Calculated properties

We ran rev-vdW-DF2 on Al(dmap)(CH3)2 adsorbed on Al/Cu-terminated η2-CuAl(001) (axes b < c < a) (dmap: 1-dimethylamino-2-propoxide) (remark: this method missed its lab check on binding energies) and found that its harmonic free energy of adsorption at 10 Pa (200 °C) is -0.37 eV, its harmonic free energy of adsorption at 10 Pa (300 °C) is -0.06 eV and its harmonic free energy of adsorption at 10 Pa (400 °C) is 0.25 eV. We ran rev-vdW-DF2 on Al-terminated D0₂₃-ZrAl₃(110) with adsorbed Al(N(CH₃)₂)2Cl (remark: this method missed its lab check on binding energies) and found that its harmonic free energy of adsorption at 10 Pa (200 °C) is -1.42 eV, its harmonic free energy of adsorption at 10 Pa (300 °C) is -1.11 eV and its harmonic free energy of adsorption at 10 Pa (400 °C) is -0.79 eV. We ran RPBE//rev-vdW-DF2 on Al(CH3CH(CH2)CH3)Cl2 adsorbed on Al-terminated NiAl(100) (remark: the same calculation in rev-vdW-DF2 missed its lab check on binding energies) and found that its harmonic free energy of adsorption at 10 Pa (200 °C) is -0.18 eV, its harmonic free energy of adsorption at 10 Pa (300 °C) is 0.10 eV and its harmonic free energy of adsorption at 10 Pa (400 °C) is 0.38 eV.